Simulation summary

DLPNO-CCSD(T)/CBS//B3LYP-D4 plus ωB97M-V/SMD solvation run on solution-phase reaction ZrF3(OSi(OH)3) + H3PO4 = ZrF3(OP(O)(OH)2) + Si(OH)4 (as written, in water), 1 M undissociated species in pure water, implicit solvent only (remark: checked against only a few measurements) finished: reaction Gibbs energy Δ_rG at 25 °C = -5.3 kJ/mol
LC-ωPBE-D3(BJ)/SMD//B3LYP-D4 run on the aqueous reaction HCl + GeF3(NH2) → NH3 + GeF3Cl, undissociated molecules at 1 mol/L in pure water, no explicit solvent (remark: checked against only a few measurements) finished: reaction Gibbs energy Δ_rG at 25 °C = -8.9 kJ/mol
PBE0-D3(BJ)/SMD//B3LYP-D4 run on aqueous reaction H15FSi10 (SMILES F[Si]12[SiH2][SiH]3[SiH2][SiH]([SiH2][SiH]([SiH2]3)[SiH2]1)[SiH2]2) + S(O)2(OH)(OOH) → H15FOSi10 (SMILES F[Si]12O[SiH2][SiH]3[SiH2][SiH]([SiH2][SiH]([SiH2]3)[SiH2]1)[SiH2]2) + H2SO4, 1 M undissociated species in pure water, implicit solvent only (remark: checked against only a few measurements) finished: reaction Gibbs energy Δ_rG at 25 °C = -495.5 kJ/mol
LC-ωPBE-D3(BJ)/SMD//B3LYP-D4 run on the aqueous reaction H14F2Si10 (SMILES F[Si]1(F)[SiH]2[SiH2][SiH]3[SiH2][SiH]([SiH2]2)[SiH2][SiH]1[SiH2]3) + NH2OH → H17F2NOSi10 (SMILES NO[Si](F)(F)[SiH]1[SiH2][SiH]2[SiH2][SiH2][SiH2][SiH]([SiH2]2)[SiH2]1), undissociated molecules at 1 mol/L in pure water, no explicit solvent (remark: checked against only a few measurements) finished: reaction Gibbs energy Δ_rG at 25 °C = -51.8 kJ/mol
ωB97M-V/SMD//B3LYP-D4 run on the aqueous reaction HCl + In(OH)2(OInCl2(H2O))(H2O) → InCl3(H2O) + In(OH)3(H2O), undissociated molecules at 1 mol/L in pure water, no explicit solvent (remark: checked against only a few measurements) finished: reaction Gibbs energy Δ_rG at 25 °C = -40.0 kJ/mol, reaction electronic energy = -26.2 kJ/mol
LC-ωPBE-D3(BJ)/SMD//B3LYP-D4 run on reaction between CH3C(O)OOH and SiF3(Ge(GeH3)3) forming CH3COOH and SiF3(OGe(GeH3)3) in aqueous solution, 1 M undissociated species in pure water, implicit solvent only (remark: checked against only a few measurements) finished: reaction Gibbs energy Δ_rG at 25 °C = -445.3 kJ/mol
ωB97M-V/C-PCM//B3LYP-D4 run on the aqueous reaction HF + Ti(OH)(OSiH3)3 → SiH3(OH) + TiF(OH)(OSiH3)2, undissociated molecules at 1 mol/L in pure water, no explicit solvent (remark: checked against only a few measurements) finished: reaction Gibbs energy Δ_rG at 25 °C = -25.7 kJ/mol
ωB97M-V/C-PCM//B3LYP-D4 run on the aqueous reaction Br2 + Ge(OH)2(GeH3)2 → GeH3Br + GeBr(OH)2(GeH3), undissociated molecules at 1 mol/L in pure water, no explicit solvent (remark: checked against only a few measurements) finished: reaction Gibbs energy Δ_rG at 25 °C = -246.0 kJ/mol
ωB97M-V/C-PCM//B3LYP-D4 run on aqueous reaction HOOCCOOH + Mo(O)2(OH)(OMo(O)2(OH)) → Mo(O)2(OH)(OC(O)(C(O)(OH))) + Mo(O)2(OH)2, 1 M undissociated species in pure water, implicit solvent only (remark: checked against only a few measurements) finished: reaction Gibbs energy Δ_rG at 25 °C = 30.1 kJ/mol
PBE0-D3(BJ)/SMD//B3LYP-D4 run on transformation of CH3C(O)OOH plus Si(OH)3(SiH2CH3) into CH3COOH plus Si(OH)3(OSiH2CH3) under aqueous conditions, 1 M undissociated species in pure water, implicit solvent only (remark: checked against only a few measurements) finished: reaction Gibbs energy Δ_rG at 25 °C = -534.7 kJ/mol
r2SCAN-D4/SMD//B3LYP-D4 run on transformation of NH2OH plus GeH4 into GeH3(ONH2) plus H2 under aqueous conditions, 1 M undissociated species in pure water, implicit solvent only (remark: checked against only a few measurements) finished: reaction Gibbs energy Δ_rG at 25 °C = 4.6 kJ/mol
LC-ωPBE-D3(BJ)/SMD//B3LYP-D4 run on the aqueous reaction Br2 + SiH(OSiH3)3 → HBr + SiBr(OSiH3)3, undissociated molecules at 1 mol/L in pure water, no explicit solvent (remark: checked against only a few measurements) finished: reaction Gibbs energy Δ_rG at 25 °C = -206.5 kJ/mol